{"compound": "WMoAl10 intermetallic", "space_group": "P312, #149", "method": "SevenNet-l3i5 (machine-learned potential)", "V/N [Å³ per atom]": 15}
{"compound": "MgZnO2 (magnesium zinc oxide)", "space_group": "P3m1, #156", "system": "biaxially strained by +1.5% in the (11-20) plane", "method": "PBE", "V/N [Å³ per atom]": 12}
{"compound": "GaAlN2 (gallium aluminum nitride)", "space_group": "R3m, #160", "system": "biaxially strained by +2% in the (0001) plane", "method": "PET-MAD-S 1.6 (machine-learned potential)", "elastic strain energy [meV/atom]": 12.72, "average in-plane stress (σxx + σyy)/2 (tensile > 0) [GPa]": 9.014}
{"compound": "TaNbCo6 intermetallic", "space_group": "P-6m2, #187", "method": "SevenNet-0 (machine-learned potential)", "V/N [Å³ per atom]": 12}